DFT results

the gas-phase dissociative ionization e⁻ + 1-C4H8 → C2H5⁺ + C2H3 + 2 e⁻, parent molecule: 1-butene by B2GP-PLYP-D3(BJ)//ωB97X-D3(BJ) (remark: this method's mean absolute error is over its lab check's limit) => thermochemical onset at 0 K 12.26 eV
electron-induced heterolytic cleavage SiFClBr → SiFCl⁺ + Br⁻ in the gas phase by CCSD(T)//ωB97X-D3(BJ) (remark: not checked against measurements) => thermochemical onset at 0 K 8.83 eV
gas-phase dissociative electron attachment e⁻ + iPr-fmd → (CH3)2CHNCNCH(CH3)2⁻ + H, parent molecule: the neutral radical of the N,N'-diisopropylformamidinato ligand by ωB97M-V//ωB97X-D3(BJ) (remark: not checked against measurements) => thermochemical onset at 0 K 1.91 eV
gas-phase dissociative electron attachment e⁻ + TeMeCl → TeCl + CH3⁻ by CCSD(T)//ωB97X-D3(BJ) (remark: not checked against measurements) => thermochemical onset at 0 K 2.16 eV
the gas-phase dissociative ionization e⁻ + NiCl2(NHMe2) → NiCl2⁺ + HNMe2 + 2 e⁻ by ωB97M-V//ωB97X-D3(BJ) (remark: not checked against measurements; a ground state's spin is unsure; spin-contaminated) => thermochemical onset at 0 K 12.81 eV
the gas-phase ion-pair formation e⁻ + Si(OH)(OEt)3 → Si(OEt)3⁺ + OH⁻ + e⁻ by ωB97M-V//ωB97X-D3(BJ) (remark: not checked against measurements) => thermochemical onset at 0 K 9.92 eV
gas-phase dissociative ionization e⁻ + SiH2=NH → SiH2N⁺ (rearranged) + H + 2 e⁻, parent molecule: silanimine by r²SCAN-D4//ωB97X-D3(BJ) (remark: not checked against measurements) => thermochemical onset at 0 K 11.80 eV
electron-induced heterolytic dissociation IrF(CO)₃ → IrF(CO)₂⁻ + CO⁺ in the gas phase by ωB97M-V//ωB97X-D3(BJ) (remark: not checked against measurements) => thermochemical onset at 0 K 13.83 eV
dissociative electron attachment to gas-phase SnF₂Cl₂ yielding SnFCl₂⁻ + F by CCSD(T)//ωB97X-D3(BJ) (remark: not checked against measurements) => thermochemical onset at 0 K 0.57 eV
reaction IrH(PF₃)₂(g) + e⁻ → Ir(PF₃)₂⁺(g) + H(g) + 2e⁻ by r²SCAN-D4//ωB97X-D3(BJ) (remark: not checked against measurements) => thermochemical onset at 0 K 10.73 eV
gas-phase ion-pair formation e⁻ + VO(OMe)2 → VO(OMe)⁻ + OCH3⁺ (rearranged) + e⁻ by PBE0-D3(BJ)//ωB97X-D3(BJ) (remark: not checked against measurements) => thermochemical onset at 0 K 10.11 eV
gas-phase DEA process e⁻ + Hf(OH) → Hf + OH⁻ by B2GP-PLYP-D3(BJ)//ωB97X-D3(BJ) (remark: not checked against measurements; an atom's spin-orbit lowering may be too small) => thermochemical onset at 0 K 3.94 eV
gas-phase dissociative electron attachment e⁻ + Zn(OH)(acac) → Zn(acac)⁻ + OH, acac: acetylacetonato by ωB97M-V//ωB97X-D3(BJ) (remark: not checked against measurements) => thermochemical onset at 0 K 2.82 eV
process MnH(g) + e⁻ → Mn(g) + H⁺(g) + 2e⁻ by CCSD(T)//ωB97X-D3(BJ) (remark: not checked against measurements; a ground state's spin is unsure) => thermochemical onset at 0 K 15.17 eV
dissociative electron attachment to gas-phase CH₂=CHCN giving H⁻ + CH₂CCN, parent molecule: acrylonitrile by PBE0-D3(BJ)//ωB97X-D3(BJ) (remark: not checked against measurements) => thermochemical onset at 0 K 3.68 eV
the gas-phase dissociative ionization e⁻ + SO2H2 → S(O)H2 + O⁺ + 2 e⁻ by r²SCAN-D4//ωB97X-D3(BJ) (remark: not checked against measurements) => thermochemical onset at 0 K 18.18 eV
the gas-phase ion-pair formation e⁻ + P(O)H → PO⁺ + H⁻ + e⁻ by ωB97M-V//ωB97X-D3(BJ) (remark: not checked against measurements) => thermochemical onset at 0 K 10.34 eV
reaction SiH₂ClI(g) + e⁻ → SiH₂Cl⁺(g) + I(g) + 2e⁻ by CCSD(T)//ωB97X-D3(BJ) (remark: not checked against measurements) => thermochemical onset at 0 K 10.97 eV
gas-phase ion-pair formation e⁻ + InH3(py) → InH3⁻ + pyridine⁺ + e⁻, py: pyridine by PBE0-D3(BJ)//ωB97X-D3(BJ) (remark: not checked against measurements) => thermochemical onset at 0 K 9.17 eV
the gas-phase dissociative ionization e⁻ + RhOBr2 → RhBr2 + O⁺ + 2 e⁻ by PBE0-D3(BJ)//ωB97X-D3(BJ) (remark: not checked against measurements) => thermochemical onset at 0 K 17.30 eV
gas-phase dissociative ionization e⁻ + TeMe(NCO) → Te(NCO)⁺ + CH3 + 2 e⁻ by CCSD(T)//ωB97X-D3(BJ) (remark: not checked against measurements) => thermochemical onset at 0 K 10.97 eV
gas-phase dissociative electron attachment e⁻ + SnMeI → SnI⁻ + CH3 by ωB97M-V//ωB97X-D3(BJ) (remark: not checked against measurements) => thermochemical onset at 0 K 0.83 eV
electron-induced loss of a singly charged iodine cation from gas-phase InBr₂I leaving neutral InBr₂ and 2 free electrons by CCSD(T)//ωB97X-D3(BJ) (remark: not checked against measurements) => thermochemical onset at 0 K 12.82 eV
the gas-phase ion-pair formation e⁻ + BCl(OiPr) → B(OiPr)⁺ + Cl⁻ + e⁻ by B2GP-PLYP-D3(BJ)//ωB97X-D3(BJ) (remark: not checked against measurements) => thermochemical onset at 0 K 8.07 eV
electron-induced heterolytic cleavage BHI₂ → BI₂⁺ + H⁻ in the gas phase by r²SCAN-D4//ωB97X-D3(BJ) (remark: not checked against measurements) => thermochemical onset at 0 K 10.30 eV
the gas-phase dissociative ionization e⁻ + MnI(CO)5 → Mn(CO)5⁺ + I + 2 e⁻ by PBE0-D3(BJ)//ωB97X-D3(BJ) (remark: not checked against measurements) => thermochemical onset at 0 K 9.82 eV
gas-phase dissociative ionization e⁻ + ZrMeCl → ZrCl + CH3⁺ + 2 e⁻ by ωB97M-V//ωB97X-D3(BJ) (remark: not checked against measurements; a ground state's spin is unsure) => thermochemical onset at 0 K 12.86 eV
gas-phase dissociative electron attachment e⁻ + Ru(EtCp)Et(CO) → Ru(EtCp)(CO) + C2H5⁻ by PBE0-D3(BJ)//ωB97X-D3(BJ) (remark: not checked against measurements) => thermochemical onset at 0 K 3.29 eV
gas-phase dissociative ionization e⁻ + InMe(OH) → In(OH)⁺ + CH3 + 2 e⁻ by B2GP-PLYP-D3(BJ)//ωB97X-D3(BJ) (remark: not checked against measurements) => thermochemical onset at 0 K 9.70 eV
electron-attachment-induced dissociation of gaseous IrCl into Ir⁻ and a neutral chlorine atom by CCSD(T)//ωB97X-D3(BJ) (remark: not checked against measurements; includes a large, rough spin-orbit shift) => thermochemical onset at 0 K 1.80 eV
gas-phase ion-pair formation e⁻ + SnCl3(NEt2) → SnCl2(NEt2)⁺ (as loosely held pieces) + Cl⁻ + e⁻ by PBE0-D3(BJ)//ωB97X-D3(BJ) (remark: not checked against measurements) => thermochemical onset at 0 K 5.83 eV
gas-phase ion-pair formation e⁻ + CuF(dmap) → CuF⁻ + dmap⁺ (rearranged) + e⁻, dmap: 1-dimethylamino-2-propoxo by ωB97M-V//ωB97X-D3(BJ) (remark: not checked against measurements) => thermochemical onset at 0 K 6.97 eV